When a Ge substitutional (Ge_Si) in elemental silicon-I (charge state q = 0) is calculated with HSE06 (partly with r²SCAN force constants) + T-matrix (remark: not checked against measurements), the phonon frequency at the scattering resonance is 3.3 THz. When interstitial Cu in 3C-SiC (F-43m) (charge +1) is calculated with r²SCAN + T-matrix (remark: not checked against measurements; the defect's scattering is probably a little low; a weak resonance can come from the cell's size), the phonon frequency at the scattering resonance is 4.8 THz. We ran r²SCAN + T-matrix on Fe on the Al site (Fe_Al) in w-aluminium nitride (charge state -1, 4 unpaired electrons) (remark: not checked against measurements; the defect's scattering is probably a little low; a weak resonance can come from the cell's size; leaves out scattering by the defect's spin or reorientation) and found that its phonon frequency at the scattering resonance is 3.8 THz. When In on the Ga site (In_Ga) in wurtzite gallium(III) nitride (charge state q = 0) is calculated with PBEsol (partly with r²SCAN force constants) + T-matrix (remark: not checked against measurements), the phonon frequency at the scattering resonance is 3.5 THz. We ran r²SCAN + T-matrix on Be on the Ga site (Be_Ga) in zinc-blende gallium(III) arsenide (F-43m) (charge state -1) (remark: not checked against measurements; the defect's scattering is probably a little low; a weak resonance can come from the cell's size) and found that its phonon frequency at the scattering resonance is 3.6 THz. We ran r²SCAN + T-matrix on a Cd substitutional (Cd_C) in C (carbon) (Fd-3m) (charge state +1, 3 unpaired electrons) (remark: not checked against measurements; leaves out scattering by the defect's spin or reorientation) and found that its phonon frequency at the scattering resonance is 5.1 THz. We ran r²SCAN + T-matrix on Mo on the B site (Mo_B) in zinc-blende boron nitride (charge state +1, 2 unpaired electrons) (remark: not checked against measurements; the defect's scattering is probably a little low; a weak resonance can come from the cell's size; leaves out scattering by the defect's spin or reorientation) and found that its phonon frequency at the scattering resonance is 4.7 THz. We ran r²SCAN + T-matrix on Hf on the Mg site (Hf_Mg) in B1 magnesia (charge state +2) (remark: not checked against measurements; the defect's scattering is probably a little low; a weak resonance can come from the cell's size) and found that its phonon frequency at the scattering resonance is 3.8 THz.